## isolated Mo adatom on one Nb layer pseudomorphic with Ta(110)
r2SCAN+rVV10 results
remark: the added element's arrangement is assumed
shortest interatomic distance to Nb at the top of the lowest hopping barrier: 2.35 Å
height above the topmost atom of the clean surface at the saddle point of the lowest-barrier hop: 1.74 Å
Bader charge in the transition state (TS) of the easiest hop: -0.43 e
abs(m<sub>s</sub>) of the adatom from Hirshfeld partitioning, saddle point of the lowest-barrier hop: 0.00 μ_B

## single W atom adsorbed on a pseudomorphic Nb single layer on W(110)
r2SCAN+rVV10 results
remark: functionals disagree on its spin; the added element's arrangement is assumed
adatom–Nb bond length (shortest) at the most stable site: 2.50 Å
adsorption height at the most stable site, measured from the clean surface's topmost atom: 1.91 Å
Bader charge at the most stable site: -0.63 e
Hirshfeld spin moment (absolute value) of the adsorbed atom at its global-minimum adsorption site: 1.07 μ_B